Calculated properties

compound  symmetry  functional  result
CoGaIO6  P-31c  DFT (r2SCAN)  energy above hull (E_hull) 86 meV atom⁻¹; cohesive energy 3.85 eV/atom; ρ_calc 6.00 g/cm³; formation energy per atom including spin-orbit coupling -0.964 eV/atom
HfPdAuGa  F-43m  DFT (r2SCAN)  C_abs/V of a small sphere in water (400–700 nm) 20 μm²/μm³; C_abs/V of a small sphere in water (700–1350 nm) 4.6 μm²/μm³
URh5Zn2  I4/mmm  DFT (r2SCAN)  free-carrier plasma frequency 2.38 eV; rms electron group velocity at EF 2.57 ×10⁵ m/s; interconnect figure of merit ρλ 24.6 ×10⁻¹⁶ Ω m²; smallest intraband plasma frequency 1.55 eV; highest plasma frequency ωp in any direction 2.70 eV; figure of merit ρλ along the optimal transport axis 19.1 ×10⁻¹⁶ Ω m²
C5H7BrO2Pd  P-1  r2SCAN+SOC  r²SCAN bandgap including SOC 2.44 eV